{"formula": "SrHOCl", "sg": "P63mc", "xc": "DFT (PBEsol)", "calculated E_g^dir [eV]": 4.977}
{"formula": "Cd3ZnS2Te2", "sg": "R3m, No. 160", "case": "+1% biaxial strain in the (0001) plane, other dimensions held", "xc": "DFT (PBEsol)", "remark": "doubtful: the gap is so narrow that the bands may be crossed or inverted", "calculated E_g^dir [eV]": 0.072}